Computed values

When NO on clean Cu(100) (coverage 0.99 per nm², intact) is calculated with vdW-DF2, the shortest bond from adsorbate N to surface Cu is 2.22 Å.